CuVTi2 in P4/mmm, no. 123 by r²SCAN → site-resolved magnetic moment (Ti) 0.30 Bohr magnetons, site-resolved magnetic moment (Cu) 0.07 Bohr magnetons
CuPd9Ni2 in P4/mmm, no. 123 by r²SCAN → site-resolved magnetic moment (Ni) 1.18 Bohr magnetons
Hf2MnTl3Se6 in C2/m, no. 12 by r2SCAN+rVV10 → site-resolved magnetic moment (Mn) 4.34 Bohr magnetons
Al2MnMo3C2 in P3m1, no. 156 by r²SCAN → site-resolved magnetic moment (Mn) 2.31 Bohr magnetons